Formula; Symmetry; Theory; Result; expt.
Ti₂InC; R3̄m; r²SCAN; "mass per unit volume 6.15 g cm⁻³; E_hull (compound itself excluded from the hull) 29 meV per atom; cohesive energy (E_coh) 5.61 eV per atom; density of states at the Fermi energy 0.32 per eV per atom"; Ti2InC (P63/mmc): density = 6.2 g/cm³ (theoretical density from lattice parameters)
NaSr₂Al(CN₂)₄; Pban; HSEsol; formation energy from the elements -0.66 eV per atom; -